Calculations on the point defect S_Br (4-fold site) in CsPbBr3 [Cmcm] (substituted fraction x = 1/18) with SevenNet-l3i5+D3(BJ) (machine-learned potential) yield a substitution energy E_sub of 1.88 eV. With HSE, we obtain for the (111) surface of MnSb2 [Pa-3] (3.7 Å film) a net magnetization of 0.99 μB per atom. With GGA-PBEsol, we obtain for a thin film exposing the (100) face of Mg2TaN3 (film thickness ca. 10 Å, Miller–Bravais indices {11-20} in the hexagonal parent, Zn substitution at the outermost Mg positions) an electron affinity of 3.54 eV. Calculations on Bi2PoSe2 [R3m] with vdW-DF-C09 (remark: without LO-TO splitting) yield an ω_max(Γ) of 159 1/cm. With r²SCAN, we obtain for Pt substituting for Rh (site 2 of 2) in NbRh [Pmma] (1 in 12) an electronic density of states near the Fermi level (within about 0.4 eV) of 0.821 states/eV per atom. Calculations on the (110) surface of RuCoGa2 [Fm-3m] (4.1 Å film) with PBEsol+SOC yield an electronic density of states near the Fermi level (within about 0.2 eV) of 1.374 states/eV per atom, a highest spin magnetic moment among all atomic sites of 1.402 μ_B and a magnitude of the largest atomic orbital magnetic moment of 0.170 μ_B. With PET-OMat-S (machine-learned potential), we obtain for Ba4CaZn [P4/mmm] a formation enthalpy of -0.05 eV/atom. With r²SCAN, we obtain for the (100) surface of Pd6CuAl2 [Fmmm] (4.0 Å film) a work function of 5.01 eV. Calculations on a two-dimensional (2D) nanosheet of SnO2 [P-3m1] (3-layer) with PBEsol+D3 yield a calculated direct band gap of 2.554 eV. Experiment gives bulk SnO2 (rutile, P42/mnm) a band gap of 3.62 eV (298 K). With HSE, we obtain for the point defect Si_W in WAl12 [Im-3] (substituted fraction x = 1/4) an electronic density of states near the Fermi level (within about 0.4 eV) of 0.260 states/eV per atom. With BEEF-vdW, we obtain for the point defect O_i^{0} in TiSi [Cmcm] (calculated in a cell of 24 atoms) an electronic density of states near the Fermi level (within about 0.4 eV) of 0.497 states/eV per atom. With HSE, we obtain for a neutral O vacancy (site 2 of 2) in Sr2CdO3 [Immm] (30-atom cell, from the pure elements) an E_f of 4.53 eV. Calculations on Cu substituting for Mg in SrMg2N2 [P4mm] (25% Cu) with mBJ yield a total spin moment m_s of the cell of 1 μ_B and a highest spin magnetic moment among all atomic sites of 0.454 μ_B. With r²SCAN, we obtain for the point defect Bi_V in Sr3HfV2O9 [P-3m1] (substituted fraction x = 1/4) an a-axis length of 5.627 Å, a cell length c of 7.295 Å, an average distance from the impurity site to the 6 nearest atoms of 2.338 Å and a ΔV/V (per-atom volumes) of 9.927 %. With TASK, we obtain for VTe2H [R3m] a directionally averaged hole effective mass (harmonic mean) of 0.458 m₀. Calculations on the (100) surface of YHOSe [P21/m] (5.1 Å film) with HSE yield an ionization energy of 5.95 eV. With HSE, we obtain for the point defect C_i^{0} in Y5CN4 [R-3m] (calculated in a cell of 30 atoms) an electronic density of states near the Fermi level (within about 0.4 eV) of 0.088 states/eV per atom. With r²SCAN, we obtain for Be4CoAl [F-43m] an a-axis length of 5.936 Å. With HISS, we obtain for a (100) slab of YAgS2 [P2/m] (13.0 Å slab) an electron affinity of 2.28 eV. Calculations on the point defect V_Hf^{0} (site 1 of 4) in ordered Hf0.8Zr0.2S1.8Te0.2 [P3m1] (45-atom supercell, referenced to the pure elements) with HSE06+D3(BJ) (remark: doubtful: it includes the strain energy of another functional's geometry) yield an E_f of 5.23 eV. Calculations on MoFeRhNi [I-4m2] with GGA-PBEsol yield a net magnetization of 0.57 μB per atom. With GGA-PBEsol, we obtain for the point defect V_Sn^{0} (site 1 of 2) in Pd12AuSn3 [P4/mmm] (32-atom supercell, referenced to the pure elements) an E_f of 3.74 eV. With rev-vdW-DF2, we obtain for a two-dimensional (2D) nanosheet of HfS2 an ionization energy of 6.71 eV. With GGA-PBEsol, we obtain for a (010) slab of TiTaMo4 [Cmmm] (14.3 Å slab) a surface energy per unit area of 4.12 J/m2. Calculations on S substituting for P in Ga2PSb [I-42d] (1 in 10) with GGA-PBEsol yield a substitution energy E_sub of 0.41 eV. With GGA-PBEsol, we obtain for Mn3GeC [I4/mcm] (remark: doubtful) a calculated E_gap of 0.00 eV. Calculations on Zr3CuAl3Si2 [P-62m] with GGA-PBEsol yield an average volume per atom of 16.3 Å³ per atom. With r²SCAN, we obtain for the (11-20) surface of La2GaTe [R-3m] (6.5 Å film) a work function of 2.72 eV. Calculations on Fe substituting for Pd in Sc2Pd2Ag [P4/mbm] (1 in 12) with r²SCAN yield an a-axis length of 7.370 Å, a cell length c of 3.345 Å, an average distance from the impurity site to the 9 nearest atoms of 2.669 Å and a ΔV/V (per-atom volumes) of -1.277 %. Calculations on the (010) surface of TiMn2Pt3 [Cmmm] (5.9 Å film) with GGA-PBEsol (remark: not the ground state) yield a surface energy per unit area of 2.24 J/m2. Calculations on the point defect Ga_Sn (5-fold site) in Ba2Pd4Sn3Bi [C222] (substituted fraction x = 1/9) with PET-OMat-S (machine-learned potential) yield a substitution energy E_sub of 0.08 eV. With r²SCAN, we obtain for the point defect Bi_i^{0} in Ba4BiSe2 [I4_1/amd] (calculated in a cell of 28 atoms) a maximum displacement of a host atom from its unrelaxed position of 3.629 Å.